Simulation summary

At the r2SCAN level, orthorhombic Fe2Co3PtNi2 [Pmm2] shows a net magnetization of 1.66 Bohr magnetons per atom.